Calculations on Au4 Ca3 Sc1 in P4/mmm (ε_biax = -4.5% in the (001) plane, all other strains zero) with r2SCAN (remark: doubtful) yield a strain energy per atom of 46.36 meV per atom.

With PET-OMAD-S (machine-learned potential), we obtain for B6 Nb1 Sc2 in P6/mmm (+1.8% shear deformation between [11-20] and [1-100]) a strain energy per atom of 2.290 meV per atom and a stress in shear of 4.321 GPa.

With LDA, we obtain for simple cubic barium bismuthate a calculated energy gap of 0.00 eV.

With r2SCAN, we obtain for WTi in Cmm2 a crystallographic density Dx of 11.85 g/cm3, an average nearest-neighbor distance of 2.718 Å, a unit cell dimension a of 3.172 Å, a unit-cell edge length b of 4.546 Å, a cell parameter along the c axis of 18.01 Å and a ⟨d⟩ from the Ti site to its 8 NNs of 2.777 Å.